We ran GGA-PBEsol on Pb2Zn2S3Se in P3m1 and found that its density is 5.714 g/cm³, its mean distance to the nearest neighbour is 2.474 Å, its lattice constant a is 3.889 Å, its lattice constant c is 15.99 Å and its mean distance from the Pb site to its 4 nearest neighbours is 2.889 Å.

We ran PET-MAD-S 1.6 (machine-learned potential) on KCuInS3 in Imm2 and found that its lowest optical phonon at the zone centre (negative if imaginary) is -191.5 cm⁻¹.

When Ga2NCl in P-6m2 is calculated with DFT-LDA (remark: doubtful: it includes the strain energy of another functional's geometry), the formation energy is -0.6 eV per atom.

When GaB12C2 in R-3m (uniaxially strained by -1.2% along [0001]) is calculated with MACE-MPA-0 (machine-learned potential), the energy relative to the unstrained cell is 1.516 meV/atom and the uniaxial stress, positive in tension is -5.232 GPa.

When Sr2PtTeO6 in I4/m is calculated with PET-OMat-S (machine-learned potential) (remark: without LO-TO splitting), the highest zone-center phonon frequency is 537 cm⁻¹.

When KAl2Ga in F-43m is calculated with GGA-PBEsol, the lowest optical phonon at the zone centre (negative if imaginary) is 106.8 cm⁻¹.

When SrTiN2 in P4/nmm (at p = 20 GPa) is calculated with r²SCAN, the hole mass (harmonic mean over directions) is 0.360 m_e.

When InGa2As3 in P3m1 is calculated with GGA-PBEsol, the formation energy is -0.2 eV per atom.

We ran GFN1-xTB (tight binding) on Cu4Br3Cl in Pm-3m and found that its lowest optical phonon at the zone centre (negative if imaginary) is 49.81 cm⁻¹.

When Pd2NiPtGe4 in Pm is calculated with GGA-PBEsol, the lattice constant a is 5.617 Å, the lattice constant b is 3.578 Å, the lattice constant c is 6.079 Å, the density is 10.29 g/cm³, the mean distance to the nearest neighbour is 2.438 Å and the β of the conventional cell is 90.09 °.

When Cd2SSe in R3m ((0001) plane strained biaxially by +1.5%) is calculated with PBE+D3, the volume is 28 Å³ per atom.

We ran GGA-PBE on Cu7Zn in P2/m and found that its mean distance from the Zn site to its 12 nearest neighbours is 2.598 Å.